SrPtGa6 in P4/mmm by hybrid DFT (HSE06) → DOS within ~0.2 eV of E_F 0.236 states/eV per atom
CsRbPdSi2 in P3m1 by hybrid DFT (HSE06) → volume 44 Å³/atom
bilayer Ruddlesden–Popper La3Co2O7 by MACE-MPA-0 (machine-learned potential) (remark: without LO-TO splitting) → highest optical phonon frequency at Γ 480 1/cm
FeCo10Ni in Pmm2 by PET-OMat-S (machine-learned potential) → volume 11 Å³/atom